crystal; symmetry; system; theory; length of the defect's N-O bond [Å]
ordered Hf₀.₅Zr₀.₅O₂; Pc, #7; N-Sc pair (N_O–Sc_Hf), C1-symmetry defect of charge +1 at a 3-fold coordinated oxygen site, polar orthorhombic structure with alternating (001) layers of hafnium and zirconium; PBEsol at r²SCAN's lattice; 1.385